- Sn2Si3C2Ge3 (R3m), (11-20) surface, 7.5 Å film: LDA E$_{vac}$ − E$_F$ 4.66 eV
- LaSeBr (Pnma, no. 62), (0 1 0) facet, film 9.0 angstroms in thickness: GGA-PBE VBM depth below vacuum 6.32 eV
- ordered W$_{0.5}$Mo$_{0.5}$S$_2$, nanosheet: optB88-vdW VBM depth below vacuum 5.97 eV
- GeC (P6$_3$/mmc, no. 194), nanosheet, 2L: rev-vdW-DF2 VBM depth below vacuum 5.14 eV
- Al$_3$PAs$_2$ (P3m1, no. 156), (11-20) facet, film 7.9 angstroms in thickness: PET-OMAD-S (machine-learned potential) surface formation energy 0.84 J/m^2
- ordered In$_{0.5}$Ga$_{0.5}$Sb$_{0.5}$P$_{0.5}$ (Cm, no. 8): PET-OMat-S+D3(BJ) (machine-learned potential) E$_{mix}$ (ref. InGaSb$_2$ and InGaP$_2$, both P3m1) 1.280 meV per atom
- ReWMoO$_9$ (P3m1, no. 156): GGA-PBEsol density 6.212 g cm⁻³, mean NN distance 1.879 Å, cell length a 5.358 Å, cell parameter along the c axis 6.558 Å, average bond length from W to its 6 closest atoms 1.905 Å, average bond length from Re to its 6 closest atoms 1.877 Å
- ordered Mg$_{0.5}$Zn$_{0.5}$O (P3m1, no. 156), neutral interstitial magnesium, in-plane strain: +2% biaxial, plane: (0001), cell size: 36 atoms, μ$_i$ = μ$_i$(pure element): PET-OMat-S (machine-learned potential) E$_{form}$ 2.55 eV
- MnOF (Pnma, no. 62), nanosheet, 1L: LDA theoretical bandgap energy 0.00 eV
- WMoCuAl$_5$ (P4/mmm, no. 123), neutral antisite molybdenum on the copper sublattice, 32-atom simulation cell, with respect to the elemental phases: r2SCAN+rVV10 (remark: doubtful: it includes the strain energy of another functional's geometry) E$_{form}$ 1.56 eV
- LiSrSbS3 (P21/c), Cd substituting for Li, 1 in 4: r²SCAN (remark: doubtful: it includes the strain energy of another functional's geometry) substitution energy 2.26 eV
- V$_2$CO (R-3m, no. 166), (11-20) facet, film 4.4 angstroms in thickness: GGA-PBEsol surface formation energy 2.72 J/m^2
- YSc$_3$InN$_5$ (I4mm, no. 107), (1 1 0) facet, film 9.2 angstroms in thickness: LDA VBM depth below vacuum 3.84 eV
- TiS (P63/mmc): GGA-PBE N(E) within ~0.2 eV of E$_F$ 0.567 states/eV per atom, Fermi velocity averaged over the Fermi surface 2.823 10⁵ m/s
- IrGa$_3$ (P4$_2$/mnm, no. 136), (1 0 0) facet, film 13.0 angstroms in thickness: GGA-PBEsol surface formation energy 1.61 J/m^2
- CaSi, (001) film, about 10 Å thick, with Sr for the outermost Ca: GGA-PBE E$_{vac}$ − E$_F$ 2.22 eV